Computed values

compound; space group; case; functional; remark; EA [eV]; expt.
wurtzite GaP; -; (101̄0) facet, 6.6 Å thick film; PBE0@PBE; -; 3.21; GaP (F-43m): electron affinity = 4 eV (300 K)
Pt2Se3Te; -; sheet; PBE; doubtful; 5.02; -
bismuth telluride Bi₂Te₃; R3̄m; nanosheet, 2L; PBE+D3; -; 4.42; Bi2Te3 (R-3m): electron affinity = 5.2 eV
SrH4O3; Pmc21; sheet, 1 layer; revPBE+D3(BJ); -; 0.53; -
AgReO4; I41/a; (001) surface, 5.8 Å film; r²SCAN; -; 4.90; -
HfZrS4; C2/m; sheet, 1 layer; LDA; -; 5.55; -
SnGe₃C₄; -; nanosheet; HSE06; -; 2.31; -
BaMgC₂O₆; R3̄m; (112̄0) facet, 5.1 Å thick film; PBE+D3(BJ); -; 2.41; -
Al₂CO; P6̄m2; (112̄0) facet, 3.5 Å thick film; r²SCAN; -; 3.13; -
cesium oxide Cs₂O; Pnnm; (001) facet, 4.2 Å thick film; PBEsol; -; 1.25; Cs2O (phase not stated): electron affinity = 0.6 eV (layer in Ag-O-Cs photocathode)
galena (PbS); Fm-3m; (110) surface, 8.5 Å film; PBE; -; 3.25; PbS (Fm-3m): electron affinity = 4.6 eV (300 K)
B₃PN₂; -; nanosheet; HSE06@PBE; -; 2.10; -
quartz (SiO₂); P3₂21; (0001) facet, 5.5 Å thick film; r²SCAN+D4; -; 4.37; SiO2 (phase not stated): electron affinity = 0.9 eV
LiPS₃; C2/m; (110) facet, 16.9 Å thick film; PBE0@PBE; -; 3.68; -
LaOBiSe₂; -; nanosheet; r²SCAN; -; 4.35; -
thortveitite-type In₂Si₂O₇; -; (110) facet, 10.3 Å thick film; PBE+D3(BJ); -; 5.32; -